{"formula": "Bi2Te3 (bismuth telluride)", "sg": "R-3m, #166", "case": "(0001) biaxial strain, ε∥ = +1.5%, ε⊥ = 0", "xc": "WC", "theoretical smallest direct gap [eV]": 0.157, "lab value": "unstrained Bi2Te3 (R-3m): smallest direct gap 0.18 eV"}
{"formula": "Pb3As2O8", "sg": "C2, #5", "case": "fixed Pb3V2O8 cell", "xc": "r2SCAN meta-GGA", "mean distance to the nearest neighbour [Å]": 1.867, "mean distance from the As site to its 4 nearest neighbours [Å]": 1.706}
{"formula": "TaSi3C2Ge2", "sg": "Pm, #6", "xc": "PW91", "density of states within about 0.2 eV of the Fermi level [states/eV per atom]": 0.173}
{"formula": "GeIn2S2Te2", "case": "sheet", "xc": "DFT (PBE)", "remark": "doubtful", "work function [eV]": 5.4}
{"formula": "Si3P4", "sg": "P6_3, #173", "xc": "PET-OMat-S (machine-learned potential)", "energy of formation [eV/atom]": 0.1}
{"formula": "Sr2TiCoO6", "sg": "P4/mmm", "xc": "DFT (PBEsol)", "density of states within about 0.2 eV of the Fermi level [states/eV per atom]": 0.429, "spin polarisation near the Fermi level [%]": -87.40}
{"formula": "HfTiV4H8 (hafnium titanium vanadium hydride)", "sg": "I-4, #82", "xc": "DFT (PBE)", "volume [Å³/atom]": 8}
{"formula": "Ba2LaTaO6", "sg": "R-3", "case": "+3% biaxial strain in the (0001) plane", "xc": "DFT (PBE)", "remark": "without LO-TO splitting", "top optical phonon [cm-1]": 715}